SrNiZnGa (R3m, No. 160) / r2SCAN / reflectance (450 nm) 50 % / reflectance (550 nm) 48 % / reflectance (633 nm) 53 % / reflectance (650 nm) 55 %
TmPtIn (P-62m) / r2SCAN / reflectance (450 nm) 51 % / reflectance (550 nm) 49 % / reflectance (633 nm) 47 % / reflectance (650 nm) 45 %
CaLaCu2Si2 (P-3m1) / r2SCAN / reflectance (450 nm) 34 % / reflectance (550 nm) 53 % / reflectance (633 nm) 50 % / reflectance (650 nm) 51 %
Hf4Ni3P8 (P-4m2, No. 115) / r2SCAN / reflectance (450 nm) 48 % / reflectance (550 nm) 51 % / reflectance (633 nm) 55 % / reflectance (650 nm) 56 %